r2SCAN+rVV10 predicts that the reaction MoCl5 → MoCl4* + Cl* at a full inhibitor layer of benzoic acid (bound by PhCOOH → C7H5O2* + ½ H2; 5.6 per nm²) on bare TiN(100) (1.78 nm² cell) (remark: not checked against measurements; a surface atom is drawn up, over an unknown barrier; from a constrained structure, not a true saddle) has a ΔE‡ relative to the separated reactants of 3.70 eV and a change in transition-state energy due to the inhibitor (inhibited − uninhibited, most favorable site on each) of 9.33 eV.
r2SCAN+rVV10 gives the reaction Hf(NMe2)4 → Hf(NMe2)3* + NMe2* (Hf(NMe2)4 = tetrakis(dimethylamido)hafnium) at a full inhibitor layer of butanoic acid (bound by nPrCOOH → C4H7O2* + ½ H2; 6.1 per nm²), less one molecule per cell, on clean Cu(111) (surface cell area 1.48 nm²) (remark: not checked against measurements; a higher saddle may lie on the way; a surface atom is drawn up, over an unknown barrier; an unconfirmed saddle; the inhibitors move aside, over an unknown barrier) a ΔE‡ relative to the separated reactants of 2.54 eV and an activation energy Ea referenced to the adsorbed state of 3.16 eV.